At the r²SCAN level, LiZnAl4Sb5 in I-4 shows a formation energy of -0.29 eV per atom.
According to HSE06, Ba2VO4 in I4/mmm, no. 139 has a formation energy of -2.83 eV per atom.